Computed values

1. unsupported (101) nanosheet comprising 12 cationic layers of orthorhombic Pbcn-Hf0.5Zr0.5O2, indexed on a 4.9 × 5.7 × 5.2 Å cell, Hf and Zr in alternate planes, bare: r2SCAN+rVV10 (remark: not checked against measurements) average nearest-neighbour bond length in cation plane 7 starting from the higher-vacuum-level face 2.089 Å, average nearest-neighbour bond length in cation plane 8 starting from the higher-vacuum-level face 2.088 Å, average nearest-neighbour bond length in cation plane 9 starting from the higher-vacuum-level face 2.089 Å, average nearest-neighbour bond length in cation plane 10 starting from the higher-vacuum-level face 2.081 Å, average nearest-neighbour bond length in cation plane 11 starting from the higher-vacuum-level face 2.108 Å, average nearest-neighbour bond length in cation plane 12 starting from the higher-vacuum-level face 2.088 Å
2. isolated slab with 8 metal-atom layers built from bulk ferroelectric Pca21 HfO2 in the (011) orientation, polar axis c, with 1 × (F⁻ added on the positive face and H⁺ added on the negative face) per 37 Å² cell: r2SCAN+rVV10 (remark: not checked against measurements) bond length averaged over cation layer 7 counting inward from the face toward which the polarization points 2.137 Å, bond length averaged over cation layer 8 counting inward from the face toward which the polarization points 2.080 Å
3. slab model of the tetragonal ZrO2 (112) surface (P42/nmc, free-standing, 8 cation layers), indexed on a 3.6 × 3.6 × 5.2 Å cell, 1×2 cell, bare: r2SCAN+rVV10 (remark: not checked against measurements; it may have no barrier to the lower form; only metastable) average nearest-neighbour bond length in cation plane 7 starting from the higher-vacuum-level face 2.132 Å, average nearest-neighbour bond length in cation plane 8 starting from the higher-vacuum-level face 2.094 Å